Sn2ZnMgSb4 (I-4, no. 82)
functional: HSE06
theoretical smallest direct gap: 0.681 eV

PtCo5Mn2 (P4mm, no. 99)
functional: vdW-DF2
net moment: 2.0 μB/atom